IrGa2 (Fm-3m)
functional: PBEsol
formation energy per atom: -0.36 eV/atom

trigonal ZrTa5C4 (P3m1)
functional: HSE06
formation energy per atom: -0.51 eV/atom

cubic Ca3CdO (Pm-3m)
functional: r²SCAN+rVV10
formation energy per atom: -1.43 eV/atom

orthorhombic Rh3Zn (Imm2)
functional: PBEsol
formation energy per atom: -0.16 eV/atom

rhombohedral Ni2CuAl4 (R3m)
functional: r2SCAN
formation energy per atom: -0.18 eV/atom

tetragonal TiMo4Ge3 (I4/mmm)
functional: PET-OMat-S (machine-learned potential)
formation energy per atom: 0.01 eV/atom

trigonal HfTiFe4 (P-3m1)
functional: LDA
remark: doubtful: it includes the strain energy of another functional's geometry
formation energy per atom: -0.29 eV/atom

monoclinic Sn6AlGa2N3 (C2/m)
functional: r2SCAN
formation energy per atom: 0.45 eV/atom